Formula & Space group & Case & Functional & Remark & Result & expt. \\
\hline
hydroxylated α-Al2O3(0001), with 15.3 bridging OH per nm² & - & surface O atom (bonded to H and 2 Al, and to Al of the adsorbate; donating 2 H bonds to O; 0.2 Å above the adsorbate-free surface's top heavy atom) beside intact adsorbed Al2Me6, coverage 0.73 per nm² & r2SCAN+rVV10 & partly dissociated, with a bond stretched by over 18% & length of the O–H bond 0.99 Å; O-Al bond length (min) 1.91 Å; distance from O to its farthest bonded Al neighbor 2.20 Å; distance from surface O to the bonded Al atom of the adsorbate 1.90 Å; d_min(H···O) as H-bond donor 2.01 Å & - \\
Co & P63/mmc & (30-34) face, vicinal, unreconstructed, terrace plane: (10-11), terrace termination: short d12, edge termination: 2nd lowest PBEsol energy, min. CN: 7 (Co) & r2SCAN+rVV10 on rescaled PBEsol geometries & not checked against measurements & work function Φ 4.75 eV & Co (phase not stated): work function 5 eV (clean surface in vacuum) \\
amorphous Ga-Zn mixed oxide with a molar Ga-to-Zn ratio of 1:5 & - & O atom (bonded to 1 Ga and 3 Zn; 3.45 Å from the defect) at an O vacancy holding two H (charge 0; as two H on metals; the missing O was bonded to 4 Zn; nearest metals Zn at 2.0 Å, Zn at 2.1 Å, Zn at 2.4 Å, Zn at 2.8 Å and Zn at 2.9 Å) & HSE06 on r2SCAN geometries & such values missed their lab check; a learned potential made the glass; includes a lasting rearrangement of the glass & ¹⁷O quadrupole coupling C_Q (eQV_zz/h) -3.40 MHz & - \\
Ge & - & P_Ge center, charge state +1 & PBEsol (partly with r2SCAN force constants) + T-matrix & not checked against measurements; the host's gap nearly or wholly closes in this functional & lowest phonon scattering resonance frequency (sharp or broad) from phase-shift analysis 3.3 THz & - \\
amorphous multicomponent oxide with In, Ga and Zn cations in a mole ratio of 1:2:1 & - & O atom (of those within 4 Å) whose 1s level changes most at an O vacancy (charge +2) & LAK with a full core hole on r2SCAN geometries & such values missed their lab check; a learned potential made the glass; some sites aren't minima in HSE06; some sites include a lasting rearrangement of the glass & O K-edge XANES onset energy shift with respect to the same atom in the defect-free host, averaged over the 6 sites where the absorber is bonded to 2 Ga and 1 Zn -0.25 eV; O K-edge XANES onset energy shift with respect to the same atom in the defect-free host, averaged over the 3 sites where the absorber is bonded to 2 Ga and 2 Zn -0.24 eV; site-matched ΔE0 of the O K edge onset relative to the pristine host, averaged over 3 sites bonded to 3 Ga -0.10 eV; O K-edge XANES onset energy shift with respect to the same atom in the defect-free host, averaged over the 3 sites where the absorber is bonded to 2 In and 1 Ga -0.44 eV; O K-edge XANES onset energy shift with respect to the same atom in the defect-free host, averaged over the 3 sites where the absorber is bonded to 1 In and 2 Ga -0.22 eV; mean change in the O K-edge absorption threshold of each atom on introducing the defect, over the 4 O atoms bonded to 1 In, 2 Ga and 1 Zn -0.15 eV & - \\
elementary step SiHCl3* + * → SiHCl2* + Cl* on Rh(100) & - & - & r2SCAN+rVV10//rev-vdW-DF2 & the same calculation in rev-vdW-DF2 missed its lab check; it probably has a faster way to split; further bonds break past the saddle & energy barrier for the surface reaction from the adsorbed initial state 0.08 eV; apparent activation barrier, referenced to the gas-phase reactant -0.79 eV & - \\
adsorbed SiCl2 on Si-terminated Mo3Si(110) carrying 14.8 pre-adsorbed F per nm² & - & periodic surface cell of 1.35 square nanometres & r2SCAN+rVV10//rev-vdW-DF2 & the same calculation in rev-vdW-DF2 missed its lab check on clean surfaces; the surface itself rearranges; the layer rearranges into a lower form than its reference; the layer has a lower arrangement that the search missed; may include a further rebuilding of the surface & E_ads (negative if bound) -1.96 eV & - \\
InSb & - & Ni_i center, each chemical potential set to the energy per atom of the pure element & r2SCAN+rVV10 with HSE06 band edges & an unsure finite-size correction; a lower state may be missing; not checked against measurements & ΔHf (EF = E_VBM + Eg/2) 1.50 eV; most stable charge state with the Fermi level at midgap 1 e & - \\
fluorine-modified monoclinic HfO2(-111) (formerly bare, O substituted by 2 F, 5.3 per nm²) & - & recoil ejection of HfF4 from the surface, one trajectory at a recoil energy of 15.76 eV, collective outward-normal kick to HfF4 including bridging ligands, 3 Hf-O, 1 Hf-F and 4 F-Hf surface bonds, Hf 1.86 Å below the highest atom, 1.31 nm² cell, 0 K & r2SCAN molecular dynamics & may be off, as the trajectory didn't conserve energy well & rise in potential energy 153.32 fs into the simulation 9.91 eV; rise in potential energy 189.13 fs into the simulation 10.68 eV; rise in potential energy 228.13 fs into the simulation 10.75 eV; rise in potential energy 272.27 fs into the simulation 11.09 eV & - \\
Hf0.5Zr0.5O2 in the tetragonal P42/nmc structure with K replacing 6.25% of the cations, charge-balanced by vacancies on 4.69% of the O sites & - & 0 GPa, Hf15Zr15K2O61 quasirandom supercell, single configuration & DFT (LDA) & the same calculation in r2SCAN+rVV10 missed its lab check; a more distorted form of the stress-free polar phase is lower; the tetragonal cell is distorted, and is tetragonal only on average & ΔE relative to the polar Pca2_1 phase -63.8 meV per formula unit & - \\
surface reaction CH3OH(ads) → CH3O(ads) + H(ads) on Cp-covered Ru(0001) (1.3 Cp nm⁻²) & - & periodic surface cell of 1.59 square nanometres & rev-vdW-DF2 & this method missed its lab check on clean surfaces' barriers; any barrier to entering the layer is left out & apparent activation barrier, referenced to the gas-phase reactant -0.06 eV & - \\
amorphous In-Ga mixed oxide with a molar In-to-Ga ratio of 1:1 & - & O atom (bonded to 4 In; 3.91 Å from the defect) at interstitial H (charge -1; as H on metal; nearest metals In at 1.7 Å, Ga at 2.7 Å, In at 2.8 Å, Ga at 2.8 Å and Ga at 3.4 Å) & DFT-r2SCAN & not checked against measurements; a learned potential made the glass; usually not the lowest form at this charge; without the cell's charged background, about 0.2 eV higher per unit of positive charge; with the core hole its sign may differ & O 1s binding energy shift without final-state effects, relative to the O average in the defect-free film -0.21 eV; change in the atom's initial-state O 1s binding energy on introducing the defect 0.14 eV & - \\
(101)-oriented α-cristobalite SiO2 with a single-silanol surface concentration of 4.9 × 10¹⁴ cm⁻² & - & surface O atom (bonded to Si, and to Ga of the adsorbate; accepting an H bond from O; 0.1 Å below the adsorbate-free surface's top heavy atom) beside reacted Ga(NEt2)3 (turned into C12H31GaN3 (with H from the slab, on O)), θ = 0.61 nm⁻² & HSE06 ΔSCF on r2SCAN+rVV10 geometries & its lab check passed, but had no case like this; other products may be lower & BE(O 1s) relative to E_vac of the surface prior to adsorption (single-line experimental calibration) 536.59 eV; O 1s chemical shift referenced to the substrate's own O 1s line -1.37 eV & - \\
bare RuO2(110) surface & - & ordered monolayer of the sulfonic acid C12H26O3S (R-SO3H → RSO3* + H*, R = dodecyl, H* on a surface anion), 2.55 molecules/nm², 1 per cell & optB88-vdW on rev-vdW-DF2 geometries & this kind of calculation missed its lab check; r2SCAN+rVV10's magnetism here may be an artefact; such changes were mostly too negative; noisy by about 0.05 eV; without spin, though the layer may be magnetic & work function shift ΔΦ on coating -1.09 eV & - \\
CH2N(CH)CH2CH2N adsorbed on Co/Si-terminated CoSi2(110) & - & - & RPBE//rev-vdW-DF2 & the same calculation in rev-vdW-DF2 missed its lab check & formation energy taking CH4(g), NH3(g) and H2(g) as reference states 5.94 eV & - \\
reaction Mo((CH3)3CN)2Cl2* → Mo(CH3C(CH2)(CH3)N)((CH3)3CN)Cl2* + H* on Mo(110) precovered with 5.7 CH3 per nm² & - & periodic surface cell of 1.75 square nanometres & RPBE//rev-vdW-DF2 & a ligand has nearly left the adsorbed molecule; the reactant is unbound in this method, so this means little & energy barrier for the surface reaction from the adsorbed initial state 1.19 eV & - \\
TS2 of H2O2-mediated oxidation of the Si-Si bond in the Si(SiH3)(OH)2-SiH3 cluster (silicon model) in aqueous solution & - & 2 further explicit waters, etchant at 1 mol/L, multistep oxidation; at this point: H transfer & B3LYP-D4/C-PCM & - & Si–Si distance to the leaving group 2.372 Å; magnitude of the imaginary frequency ν‡ 522 cm^-1 & - \\
amorphous multicomponent oxide with In, Ga and Zn cations in a mole ratio of 2:3:1 & - & Ga atom (bonded to 4 O; to 5 O without the defect; 3.99 Å from the defect) at an O vacancy (charge +2; the missing O was bonded to 1 In and 2 Ga; nearest metals Ga at 1.9 Å, Ga at 2.3 Å, In at 2.5 Å, In at 3.0 Å and Ga at 3.2 Å) & DFT-r2SCAN & such values missed their lab check; a learned potential made the glass & ⁷¹Ga quadrupolar coupling constant C_Q -21.3 MHz; quadrupole asymmetry parameter η 0.74 & - \\
orthorhombic SrBi2Ta2O9 & Cmc21 & Ru_Bi center, each chemical potential set to the energy per atom of the pure element & DFT-HSE06 & an unsure finite-size correction; a hybrid suits this metal reservoir poorly; not checked against measurements & E_form at the VBM (q = +5) -4.04 eV & - \\
hexagonal La2O3 & P-3m1 & (H_i–Y_La) defect complex, charge state +1 & DFT-r2SCAN & - & net atomic charge from Bader analysis for one O atom 1.7 Å from the center of the defect -1.40 e; net atomic charge from Bader analysis for one O atom 1.9 Å from the center of the defect -1.40 e; net atomic charge from Bader analysis for one O atom 2.2 Å from the center of the defect -1.39 e; net atomic charge from Bader analysis for one O atom 2.7 Å from the center of the defect -1.45 e; partial charge q from Bader analysis of one O atom 2.9 Å away from the defect center, the lower in signed value of 2 types there -1.45 e; O QTAIM charge (single atom, 2.9 Å from the defect centre, higher-valued of 2 site types there) -1.38 e & - \\
parallel bilayer of GaSe-type AlS on HfS2 midway between AbC AbbA and AbC BccB stacking & - & stacking written from the bottom layer up, anion sites capitalized, lattice mismatch fully accommodated by strain & rev-vdW-DF2 & not checked against measurements & energy relative to AbC AbbA stacking 20.00 meV per unit cell; d_int (distance between the layers' facing atomic planes) 3.174 Å; electrostatic potential step Δφ across the slab (vacuum above minus below) 72.0 mV & - \\
amorphous multicomponent oxide with In, Ga and Zn cations in a mole ratio of 1:1:4 & - & O atom (of those within 4 Å) whose 1s level changes most at an O vacancy holding one H (charge +1) & DFT-r2SCAN & such values missed their lab check; a learned potential made the glass; some sites include a lasting rearrangement of the glass & average absolute ¹⁷O quadrupole coupling constant C_Q for 18 sites 2.93 MHz; minimum magnitude of the ¹⁷O quadrupolar coupling constant C_Q over 18 sites 1.07 MHz; 18-site maximum of the magnitude of C_Q = eQV_zz/h for O-17 5.55 MHz; variability (1 SD) in the magnitude of the ¹⁷O QCC (C_Q) across 18 sites 1.22 MHz; mean absolute ¹⁷O NQCC (C_Q) for the 4 sites with a first coordination shell of 1 Ga and 3 Zn 2.97 MHz; mean absolute ¹⁷O NQCC (C_Q) for the 4 sites with a first coordination shell of 2 In and 2 Zn 2.70 MHz & - \\
Bi substituted at the Ta position in non-crystalline Ta50C25N25 & - & averaged over sites & DFT-r2SCAN & not checked against measurements; a learned potential made the glass & site-substitution energy against elemental bulk Bi and Ta 4.82 eV & - \\
zinc- and germanium-codoped wurtzite GaN, with 16.7% and 16.7% of cation sites occupied, respectively & - & zero stress, single Ga32Zn8Ge8N48 SQS, homogeneous polarization switching via the nonpolar h-BN-like phase & r2SCAN+rVV10 & this method missed its lab check; real films switch at far lower fields & intrinsic Ec from the steepest slope of the path (forward) 40.7 MV/cm; theoretical intrinsic coercivity from the steepest slope of the polarization-reversal path, backward 40.5 MV/cm & - \\